Computed values

According to HISS, SnZrO4 in Cmmm has a computed E_gap of 4.86 eV.
At the HSE06 level, TaLi2NaO4 in C2/m shows a computed E_gap of 4.75 eV.
According to HSE12s, TaTi4C5 in I4/m has a computed E_gap of 0.00 eV.
According to HISS, ordered Sn0.25Si0.75O2 in P2/m has a computed E_gap of 6.37 eV.